Calculated properties

CaMn2SbBi (P3m1) by PBE → net moment 0.0 μB/atom
orthorhombic MoIn4 (Immm, #71) by WC → net moment 0.2 μB/atom
tetragonal Cs2K4Co2O5 (P42/mnm, #136) by r2SCAN → net moment 0.0 μB/atom
trigonal MoVS4 (P-3m1, #164), +1% [1-100] uniaxial strain, lateral dimensions fixed by PBE+D3(BJ) → net moment 0.1 μB/atom
CoAl7 (P-6m2) by rSCAN → net moment 0.1 μB/atom
orthorhombic TaMn3Zn4 (Cmmm, #65), (100) biaxial strain, ε = +1.5% by PBE → net moment 1.0 μB/atom
orthorhombic Fe3NiB2 (Fmm2, #42), (001) biaxial strain, ε = +2% by WC → net moment 0.9 μB/atom
CaMnSSe (Cm), +1.6% uniaxial strain along [100], other dimensions held by AM05 → net moment 0.0 μB/atom
orthorhombic Mn3Ni3Ge2 (Amm2, #38) by PW91 → net moment 0.8 μB/atom
tetragonal CoCu2Al (P4mm, #99) by PW91 → net moment 0.1 μB/atom
orthorhombic Hf2ZrV (Imm2, #44), (001) biaxial strain, ε = +1% by PBE → net moment 0.5 μB/atom
YMnCo (Imma), +1% biaxial strain in the (001) plane by PBEsol → net moment 0.8 μB/atom
trigonal Fe3CoPtNi (P3m1, #156), (0001) biaxial strain, ε = -2.25% by PBE → net moment 1.7 μB/atom
tetragonal ScMn5Sn2C2 (I4/mmm, #139), (110)-plane biaxial strain: +1.5%, cell clamped out of plane by PBE → net moment 1.6 μB/atom
KNiV3O9 (R3) by r2SCAN → net moment 0.1 μB/atom
Sc2FeO3S (P-6m2), spins alternating (0001) planes by PBE → net moment 0.0 μB/atom